{"compound": "monoclinic La3Zn2Cd4", "space_group": "C2/m, #12", "method": "DFT-PBEsol", "density of states within about 0.2 eV of the Fermi level [states/eV per atom]": 0.762}